{"formula": "monoclinic MoVNa2O4", "sg": "C2/m", "case": "+3% (010) biaxial strain", "xc": "PBEsol", "remark": "doubtful", "density of states within about 0.2 eV of the Fermi level [states/eV per atom]": 0.385, "spin polarisation near the Fermi level [%]": 3.78, "largest spin moment on one atom [μB]": 1.443, "energy relative to the unstrained cell [meV/atom]": 14.67, "mean in-plane stress, positive in tension [GPa]": 7.660}
{"formula": "tetragonal ZnPtSeTe", "sg": "P4/mmm", "xc": "LDA", "density of states within about 0.2 eV of the Fermi level [states/eV per atom]": 0.349, "mean Fermi velocity [10⁵ m/s]": 9.442}
{"formula": "BAlNSb", "sg": "Pmc21", "xc": "RPBE", "density of states within about 0.2 eV of the Fermi level [states/eV per atom]": 0.114}
{"formula": "RuIrSi4", "sg": "P4/mmm", "case": "+2% biaxial strain in the (110) plane, other dimensions held", "xc": "PBE", "density of states within about 0.2 eV of the Fermi level [states/eV per atom]": 0.581, "mean in-plane stress, positive in tension [GPa]": 6.739}